Computed values

N on O's site near the interface of amorphous Al2O3 on amorphous InGaZnO4, 6.6 Å into the amorphous InGaZnO4 from interface 2 by r2SCAN meta-GGA (remark: one site in one model; a metastable level in HSE06; the glass itself may hold the carrier; includes a wider rearrangement of the stack; its depth differs with its charge; the same calculation in HSE06 missed its lab check) → thermodynamic charge-state transition energy (+1/0) measured from the valence band top of amorphous InGaZnO4 0.74 eV